Computed values

TmTa$_2$Pt$_{15}$Sn$_2$ (P4/mmm)
functional: r2SCAN
remark: 4f moments left out
net spin moment: 0.00 μ_B/atom